{"formula": "La2P3", "sg": "R-3m", "xc": "r2SCAN meta-GGA", "⟨q_Bader⟩(La) [e]": 1.65, "⟨q_Bader⟩(P) [e]": -1.10}
{"formula": "Ti8Rh7Al15", "sg": "Imm2, #44", "xc": "r2SCAN meta-GGA", "⟨q_Bader⟩(Ti) [e]": 1.20, "⟨q_Bader⟩(Rh) [e]": -3.99, "⟨q_Bader⟩(Al) [e]": 1.22}
{"formula": "Nb3Rh2Pt3", "sg": "Pmmm, #47", "xc": "r2SCAN meta-GGA", "⟨q_Bader⟩(Nb) [e]": 1.26, "⟨q_Bader⟩(Rh) [e]": -0.55, "⟨q_Bader⟩(Pt) [e]": -0.89}
{"formula": "CdSO3", "sg": "R-3, #148", "xc": "r2SCAN meta-GGA", "⟨q_Bader⟩(Cd) [e]": 1.42, "⟨q_Bader⟩(S) [e]": 2.62, "⟨q_Bader⟩(O) [e]": -1.35}
{"formula": "Zr2RuIn", "sg": "P2/m", "xc": "r2SCAN meta-GGA", "⟨q_Bader⟩(Zr) [e]": 1.26, "⟨q_Bader⟩(Ru) [e]": -1.65, "⟨q_Bader⟩(In) [e]": -0.87}
{"formula": "CrPd5Au2", "sg": "I4/mmm, #139", "xc": "r2SCAN meta-GGA", "⟨q_Bader⟩(Cr) [e]": 1.03, "⟨q_Bader⟩(Pd) [e]": -0.08, "⟨q_Bader⟩(Au) [e]": -0.31}
{"formula": "LaCu9Zn2", "sg": "I41/amd, #141", "xc": "r2SCAN meta-GGA", "⟨q_Bader⟩(La) [e]": 1.57, "⟨q_Bader⟩(Cu) [e]": -0.19, "⟨q_Bader⟩(Zn) [e]": 0.07}
{"formula": "Hf2Pd2Ge", "sg": "P4/mbm, #127", "xc": "r2SCAN meta-GGA", "⟨q_Bader⟩(Hf) [e]": 1.74, "⟨q_Bader⟩(Pd) [e]": -1.43, "⟨q_Bader⟩(Ge) [e]": -0.61}
{"formula": "Cs6PbBr8", "sg": "R-3, #148", "xc": "r2SCAN+rVV10", "⟨q_Bader⟩(Cs) [e]": 0.84, "⟨q_Bader⟩(Pb) [e]": 1.18, "⟨q_Bader⟩(Br) [e]": -0.77}
{"formula": "Y3Co2Ge4", "sg": "C2/m, #12", "xc": "r2SCAN meta-GGA", "⟨q_Bader⟩(Y) [e]": 1.72, "⟨q_Bader⟩(Co) [e]": -0.70, "⟨q_Bader⟩(Ge) [e]": -0.94}
{"formula": "Ce3NdPm2N6", "sg": "C2/m, #12", "xc": "r2SCAN meta-GGA", "⟨q_Bader⟩(Ce) [e]": 1.83, "⟨q_Bader⟩(Nd) [e]": 1.75, "⟨q_Bader⟩(Pm) [e]": 1.76, "⟨q_Bader⟩(N) [e]": -1.79}
{"formula": "Cs2LiNiBr6", "sg": "P-3m1", "xc": "r2SCAN+U+rVV10", "⟨q_Bader⟩(Cs) [e]": 0.85, "⟨q_Bader⟩(Li) [e]": 0.90, "⟨q_Bader⟩(Ni) [e]": 0.99, "⟨q_Bader⟩(Br) [e]": -0.60}
{"formula": "CsY(SO4)2", "sg": "P-3, #147", "xc": "r2SCAN meta-GGA", "⟨q_Bader⟩(Cs) [e]": 0.93, "⟨q_Bader⟩(Y) [e]": 2.39, "⟨q_Bader⟩(S) [e]": 4.12, "⟨q_Bader⟩(O) [e]": -1.44}
{"formula": "CaRh2Zn2", "sg": "P4/mbm", "xc": "r2SCAN meta-GGA", "⟨q_Bader⟩(Ca) [e]": 1.29, "⟨q_Bader⟩(Rh) [e]": -0.85, "⟨q_Bader⟩(Zn) [e]": 0.20}
{"formula": "Sr8CuAu2", "sg": "C2/m", "xc": "r2SCAN meta-GGA", "⟨q_Bader⟩(Sr) [e]": 0.95, "⟨q_Bader⟩(Cu) [e]": -2.52, "⟨q_Bader⟩(Au) [e]": -2.54}
{"formula": "YTiAs", "sg": "I4/mmm, #139", "xc": "r2SCAN meta-GGA", "⟨q_Bader⟩(Y) [e]": 1.46, "⟨q_Bader⟩(Ti) [e]": 0.65, "⟨q_Bader⟩(As) [e]": -2.11}
{"formula": "BaMg2PtAg", "sg": "I4mm, #107", "xc": "r2SCAN meta-GGA", "⟨q_Bader⟩(Ba) [e]": 1.24, "⟨q_Bader⟩(Mg) [e]": 1.41, "⟨q_Bader⟩(Pt) [e]": -2.49, "⟨q_Bader⟩(Ag) [e]": -1.56}
{"formula": "ZrAs2Se", "sg": "P4mm", "xc": "r2SCAN+rVV10", "⟨q_Bader⟩(Zr) [e]": 1.79, "⟨q_Bader⟩(As) [e]": -0.34, "⟨q_Bader⟩(Se) [e]": -1.11}
{"formula": "Ag6MgF12", "sg": "R-3, #148", "xc": "r2SCAN meta-GGA", "⟨q_Bader⟩(Ag) [e]": 1.14, "⟨q_Bader⟩(Mg) [e]": 1.80, "⟨q_Bader⟩(F) [e]": -0.72}
{"formula": "Sr4Ag3Ge", "sg": "Pmm2, #25", "xc": "r2SCAN meta-GGA", "⟨q_Bader⟩(Sr) [e]": 1.30, "⟨q_Bader⟩(Ag) [e]": -1.22, "⟨q_Bader⟩(Ge) [e]": -1.55}
{"formula": "C16H13IN2O", "sg": "P-1, #2", "xc": "r2SCAN+rVV10", "⟨q_Bader⟩(C) [e]": 0.14, "⟨q_Bader⟩(H) [e]": 0.10, "⟨q_Bader⟩(O) [e]": -1.19, "⟨q_Bader⟩(N) [e]": -1.23, "⟨q_Bader⟩(I) [e]": 0.10}
{"formula": "Zr2V3Fe", "sg": "P63/mmc, #194", "xc": "r2SCAN meta-GGA", "⟨q_Bader⟩(Zr) [e]": 1.07, "⟨q_Bader⟩(V) [e]": -0.20, "⟨q_Bader⟩(Fe) [e]": -1.55}
{"formula": "SrAlF5", "sg": "P21/c", "xc": "r2SCAN meta-GGA", "⟨q_Bader⟩(Sr) [e]": 1.76, "⟨q_Bader⟩(Al) [e]": 2.64, "⟨q_Bader⟩(F) [e]": -0.88}
{"formula": "Sr2PtAu", "sg": "P4/mmm", "xc": "r2SCAN meta-GGA", "⟨q_Bader⟩(Sr) [e]": 1.36, "⟨q_Bader⟩(Pt) [e]": -1.52, "⟨q_Bader⟩(Au) [e]": -1.20}
{"formula": "Sr3Ca2Mg4", "sg": "P-3m1", "xc": "r2SCAN meta-GGA", "⟨q_Bader⟩(Sr) [e]": 1.06, "⟨q_Bader⟩(Ca) [e]": 1.13, "⟨q_Bader⟩(Mg) [e]": -1.36}
{"formula": "CsRbP3", "sg": "Fmmm, #69", "xc": "r2SCAN+rVV10", "⟨q_Bader⟩(Cs) [e]": 0.77, "⟨q_Bader⟩(Rb) [e]": 0.78, "⟨q_Bader⟩(P) [e]": -0.51}
{"formula": "LaTh3Bi4", "sg": "Cmmm, #65", "xc": "r2SCAN+rVV10", "⟨q_Bader⟩(La) [e]": 1.47, "⟨q_Bader⟩(Th) [e]": 1.67, "⟨q_Bader⟩(Bi) [e]": -1.62}
{"formula": "elpasolite Rb2KFeF6", "xc": "r2SCAN+U", "⟨q_Bader⟩(Rb) [e]": 0.92, "⟨q_Bader⟩(K) [e]": 0.88, "⟨q_Bader⟩(Fe) [e]": 2.13, "⟨q_Bader⟩(F) [e]": -0.81}
{"formula": "CsAcMnSe3", "sg": "Cmcm, #63", "xc": "r2SCAN+rVV10", "⟨q_Bader⟩(Cs) [e]": 0.81, "⟨q_Bader⟩(Mn) [e]": 1.03, "⟨q_Bader⟩(Ac) [e]": 1.99, "⟨q_Bader⟩(Se) [e]": -1.28}
{"formula": "Mg4P6ON12", "sg": "I-43m, #217", "xc": "r2SCAN meta-GGA", "⟨q_Bader⟩(Mg) [e]": 1.74, "⟨q_Bader⟩(P) [e]": 3.65, "⟨q_Bader⟩(O) [e]": -1.74, "⟨q_Bader⟩(N) [e]": -2.26}
{"formula": "NiGaCrO4", "sg": "P4122, #91", "xc": "r2SCAN+U", "⟨q_Bader⟩(Ni) [e]": 1.32, "⟨q_Bader⟩(Ga) [e]": 1.93, "⟨q_Bader⟩(Cr) [e]": 1.88, "⟨q_Bader⟩(O) [e]": -1.28}
{"formula": "Ti5GaSn2", "sg": "I4/mcm, #140", "xc": "r2SCAN meta-GGA", "⟨q_Bader⟩(Ti) [e]": 0.97, "⟨q_Bader⟩(Ga) [e]": -1.43, "⟨q_Bader⟩(Sn) [e]": -1.72}